We ran DFT-r2SCAN on interstitial H in amorphous InGaZnO4 (cooled at 3 K/ps) (charge +1, as a hydroxyl whose O is bonded to Ga at 1.95 Å, In at 2.12 Å, with the next O 1.82 Å from H) (remark: a learned potential made the glass; this method's wavenumbers just missed their lab check) and found that its harmonic O-H stretch wavenumber is 3388 cm-1, its O-H bond length is 0.982 Å and its Bader charge of H is 0.61 e.